Computed values

GaIn3Te2Se2, two-dimensional crystal; HSE (remark: doubtful); ionization energy: 6.05 eV
NiV [P4/mmm, tetragonal]; MEAM (force field); lowest q = 0 optical phonon frequency ν_opt (minus sign if imaginary): 205.0 cm-1
Sc2ZrN3 [Immm], (001) surface, 9.5 Å film; HSE12s; work function: 2.31 eV
CaMgSc2Zn4 [R-3m], neutral Sc-on-Zn antisite (next to 3 Ca, 1 Mg, 4 Sc and 6 Zn), 32-atom cell; LDA; DOS near E_F (about ±0.4 eV): 0.672 states/eV per atom
CoZr6Se2 [P31m, trigonal], neutral cobalt-on-zirconium antisite defect (CoZr) (14-fold site), 27-atom cell; r²SCAN (remark: doubtful); DOS near E_F (about ±0.4 eV): 0.642 states/eV per atom; DOS spin polarization near E_F: -2.34 %; total spin magnetic moment of the cell: 1.801 μ_B; largest atomic spin magnetic moment: 1.775 μ_B
Al3Zr12Mg [P4/mmm, tetragonal], germanium dopant on an aluminum site (GeAl) (site 1 of 2), 1 in 6; r²SCAN; DOS near E_F (about ±0.4 eV): 0.872 states/eV per atom
Ga7P3As2Sb2 [P1, triclinic], neutral vacancy on the antimony sublattice (VSb) (site 2 of 2), 28-atom cell; r²SCAN; average outward breathing displacement of the defect's nearest neighbours: -0.246 Å; maximum host-atom displacement: 0.746 Å
Ni6LaGe4 [P-6m2, hexagonal], arsenic dopant on a germanium site (AsGe) (9-fold site), 1 in 12; r2SCAN+SOC (remark: doubtful: it includes the strain energy of another functional's geometry); energy of substitution: -0.09 eV
ZrFe2Si2 [I4/mmm, tetragonal], (100) face, 7.6 Å film; GGA-PBEsol; surface energy per unit area: 2.88 J/m^2
W3TaS7Se [Pm, monoclinic], neutral vacancy on the sulfur sublattice (VS) (site 6 of 7), 24-atom cell; rev-vdW-DF2; DOS near E_F (about ±0.4 eV): 0.327 states/eV per atom
Zr2Hf6CN7 [Pmmm, orthorhombic], phosphorus dopant on a nitrogen site (PN) (site 5 of 5), 1 in 14; r²SCAN; lattice constant a: 4.605 Å; cell length b: 4.605 Å; c lattice constant: 9.215 Å; average nearest-neighbor distance at the 6-coordinate dopant site: 2.419 Å; relative change in volume per atom: 3.281 %
AuNiPd2 [R-3m, rhombohedral], (11-20) face, 4.1 Å film; HSE12s (remark: doubtful: the run may have ended in a false, metastable or unconverged electronic or spin state); total magnetic moment per atom: 0.40 μB per atom